Calculated properties

With MACE-MPA-0 (machine-learned potential), we obtain for BaCu intermetallic (Pm-3m, No. 221) a ΔE relative to P63/mmc of 129.6 meV per atom.
With PET-OMat-S (machine-learned potential), we obtain for a two-dimensional structure of Sn3S4Se2 (+1% biaxial strain in its plane) a strain energy per atom of 1.957 meV per atom and an average in-plane stress (tensile positive) of 0.753 N/m.
Calculations on a two-dimensional structure of SnSSe with revPBE yield a calculated bandgap of 0.23 eV.
With DFT-HSE06, we obtain for scandium gallium nitride (ScGaN2) (P3m1, No. 156) (on the lattice of InGaN2) a calculated min. direct gap of 3.243 eV.
Calculations on strontium zirconium titanium oxide (Sr2ZrTiO6) (Amm2, No. 38) (started as Amm2) with DFT-r2SCAN yield a B_0 of 143 GPa.
With DFT-PBEsol, we obtain for Sn2GeSiO8 (Cmmm) (remark: without LO-TO splitting) a highest Γ-point phonon frequency of 801 cm^-1.
Calculations on moncheite (PtTe2) with MS2 yield a near-Fermi-level density of states (DOS, window half-width ≈ 0.2 eV) of 0.395 states/eV per atom and an average electron speed at the Fermi level of 5.799 10⁵ m/s.
Calculations on lithium titanium oxide (Li2TiO3) (C2/c, No. 15) (-2.4% biaxial strain in the (001) plane) with DFT-HSE06 yield a calculated bandgap of 3.92 eV.
Calculations on potassium rhodium chromium fluoride (K6RhCrF12) (R-3m, No. 166) with rSCAN yield a net magnetization of 0.15 μ_B/atom.
With DFT-PBEsol, we obtain for Mn3SSe2 (C2/m, No. 12) (+3% biaxial strain in the (010) plane) a net magnetization of 0.00 μ_B/atom.
Calculations on BiSbS3 (Immm, No. 71) with r2SCAN+D3(BJ) (remark: doubtful) yield a near-Fermi-level density of states (DOS, window half-width ≈ 0.2 eV) of 0.324 states/eV per atom.
With PET-OMAD-S (machine-learned potential), we obtain for Li4C2PN3 (Amm2, No. 38) (+1.2% uniaxial strain along [001]) an average volume per atom of 14.4 A^3/atom.
With DFT-PBEsol, we obtain for hafnium niobium oxide (HfNbO4) (P-4m2, No. 115) (+3.6% uniaxial strain along [001]) an average volume per atom of 10.8 A^3/atom.
With Stillinger-Weber (force field), we obtain for Cd2STe (P-4m2, No. 115) an average volume per atom of 29.1 A^3/atom.
Calculations on Ta5V2C6Si (R3m, No. 160) (+3% biaxial strain in the (0001) plane) with DFT-PBEsol yield a near-Fermi-level density of states (DOS, window half-width ≈ 0.4 eV) of 0.482 states/eV per atom, a strain energy per atom of 31.19 meV per atom and an average in-plane stress (tensile positive) of 14.13 GPa.
With DFT-PBEsol, we obtain for W2Ti2Si3Ge (Pmm2, No. 25) (-1% biaxial strain in the (010) plane) an average volume per atom of 14.4 A^3/atom.
With PBEsol+U+D3, we obtain for CuSO3 (P21/m, No. 11) (on the lattice of AgSO3) a calculated min. direct gap of 0.680 eV.
Calculations on Pb2SSe (Amm2) with rev-vdW-DF2 yield an average volume per atom of 27.4 A^3/atom.
Calculations on CuAu-ordered InGaP2 (P-4m2) with DFT-PBEsol yield a v_t (polycrystal) of 2.992 km/s and a Debye temperature derived from elastic moduli of 350.5 K.
Calculations on FeIr6Au intermetallic (P4/mmm, No. 123) with DFT-PBE yield a calculated bandgap of 0.00 eV.
Calculations on potassium manganese hydride (KMnH3) (Pm-3m, No. 221) (spins alternating (110) planes) with DFT-PBE yield a highest spin magnetic moment among all atomic sites of 4.095 μB.
Calculations on full-Heusler NbFe2Al with DFT-PBEsol yield an E_f of -0.44 eV/atom.
Calculations on TiWCN (R3m) with MS2 yield an average volume per atom of 10.0 A^3/atom.
With PET-OMat-S (machine-learned potential), we obtain for CoCu5Sn6 (P-3m1) a C44 of 43.66 GPa.